Computed values

Formula  Space group  Case  Functional  Remark  Result
O8Ti3Zn2  P4332, cubic  interstitial O, Δμ at the growth limit of lowest defect ΔHf  r2SCAN with HSE06 band edges  -  formation energy in the -2 charge state with the Fermi level at the valence band maximum 8.40 eV
BaMo3O10  P21/c  F on O's site, site 4e at 0.43 0.64 0.92, in the growth that favours it most  r2SCAN with HSE06 band edges  further charges may be stable  formation energy in the +1 charge state with the Fermi level at the valence band maximum -2.53 eV